First-principles data

compound; space group; theory; result
Hg1 Pb1 Te2; R3m, No. 160; PET-OMat-S+D3(BJ) (machine-learned potential); bulk modulus K 20 GPa
Al1 Hf1 Nb1 O8 Zr1; I-4, No. 82; HSE06@PBE; theoretical band gap 4.9 eV